Computed values

[MACE-MPA-0 (machine-learned potential)] monoclinic Ni₃S (C2/m): formation energy = -0.15 eV per atom
[SevenNet-0+D3(BJ) (machine-learned potential)] orthorhombic carbon dioxide (CO₂) (Pbcn): formation energy = -1.35 eV per atom